compound, space group, method, result
Co2NbScSb2, Pmn21, r2SCAN, scandium electric field gradient (V_zz) 0.84 ×10²¹ V/m²; EFG asymmetry (Sc) 0.20; abs(C_Q) for Sc 4.45 MHz; maximum scandium nuclear quadrupole resonance (NQR) frequency 0.951 MHz; niobium electric field gradient (V_zz) -1.14 ×10²¹ V/m²; EFG asymmetry (Nb) 0.49
Nb2CrSe6, P-1, r²SCAN+rVV10, bulk elastic modulus 34 GPa